Cu3Zr3Te8 (R-3m), (0001) surface
functional: DFT (r2SCAN)
surface energy per unit area: 0.14 J/m^2

Cs-Bi compound Cs5Bi2 (R-3m), (01-15) face
functional: DFT (r2SCAN)
surface energy per unit area: 0.20 J/m^2

Ag-Zn-In compound Ag6ZnIn2 (P42/mnm), (201) face
functional: DFT (r2SCAN)
surface energy per unit area: 0.81 J/m^2

Zr6Co2N (C2/m), (100) surface
functional: DFT (r2SCAN)
surface energy per unit area: 1.78 J/m^2